{"formula": "Ta2AgAl3", "sg": "P63/mmc", "case": "(10-10) surface, 13.4 Å film", "xc": "DFT-HSE06", "DOS within ~0.2 eV of EF [states/eV per atom]": 0.257}
{"formula": "intermetallic RuPt5Pd4(101) surface", "sg": "P4/mmm", "case": "d_slab = 10.8 Å", "xc": "N12", "remark": "doubtful", "DOS within ~0.2 eV of EF [states/eV per atom]": 1.833}
{"formula": "calcium rhodium nitride CaRhN", "sg": "P4/mmm", "xc": "N12", "DOS within ~0.2 eV of EF [states/eV per atom]": 0.461, "average Fermi velocity [10⁵ m/s]": 6.111}
{"formula": "scandium nitride Sc2N", "sg": "R-3m", "case": "(11-20) facet, d_slab = 8.0 Å", "xc": "DFT-HSE06", "DOS within ~0.2 eV of EF [states/eV per atom]": 0.704}
{"formula": "intermetallic Ca2Cu3(11-20) surface", "sg": "P-3m1", "case": "d_slab = 8.2 Å", "xc": "DFT-r2SCAN", "DOS within ~0.2 eV of EF [states/eV per atom]": 0.541}
{"formula": "intermetallic Ba2MgSn6(11-20) surface", "sg": "P-3m1", "case": "d_slab = 13.9 Å", "xc": "v2-sregTM", "DOS within ~0.2 eV of EF [states/eV per atom]": 0.428}
{"formula": "intermetallic Sr2PtIn6(10-10) surface", "sg": "P-3m1", "case": "d_slab = 5.7 Å", "xc": "DFT-r2SCAN", "remark": "doubtful", "DOS within ~0.2 eV of EF [states/eV per atom]": 0.441}
{"formula": "intermetallic MgLaCuZn(110) surface", "sg": "F-43m", "case": "d_slab = 9.7 Å", "xc": "vdW-DF", "DOS within ~0.2 eV of EF [states/eV per atom]": 0.612}
{"formula": "intermetallic Nb2VMo(110) surface", "sg": "Fm-3m", "case": "d_slab = 11.2 Å", "xc": "BLYP", "DOS within ~0.2 eV of EF [states/eV per atom]": 1.217}
{"formula": "intermetallic NbW(111) surface", "sg": "Fd-3m", "case": "d_slab = 11.1 Å", "xc": "DFT-HSE06", "DOS within ~0.2 eV of EF [states/eV per atom]": 0.756}
{"formula": "intermetallic Pd3NiCu2(110) surface", "sg": "P4/mmm", "case": "d_slab = 6.2 Å", "xc": "HISS", "DOS within ~0.2 eV of EF [states/eV per atom]": 0.180, "spin polarization ratio near the Fermi energy [%]": -9.97, "maximum spin magnetic moment on a single atom [μB]": 1.659}
{"formula": "BaGa", "sg": "P63/mmc", "xc": "BEEF-vdW", "DOS within ~0.2 eV of EF [states/eV per atom]": 1.076}
{"formula": "zirconium tantalum germanide Zr2Ta3Ge4", "sg": "P21/c", "case": "(100) facet, d_slab = 13.0 Å", "xc": "r²SCAN+SOC", "DOS within ~0.2 eV of EF [states/eV per atom]": 0.392}
{"formula": "HfPtSi2", "sg": "Pmn21", "case": "(010) surface, 11.4 Å film", "xc": "r²SCAN+rVV10", "remark": "doubtful", "DOS within ~0.2 eV of EF [states/eV per atom]": 0.293}
{"formula": "MgPdAu6", "sg": "Fmmm", "xc": "DFT-r2SCAN", "DOS within ~0.2 eV of EF [states/eV per atom]": 0.292}
{"formula": "Sr6Sb3O2", "case": "(101) surface slab, approximately 15 Å thick, indexed in the ordered unit cell, with C on the outermost O sites", "xc": "DFT-HSE06", "DOS within ~0.2 eV of EF [states/eV per atom]": 0.617}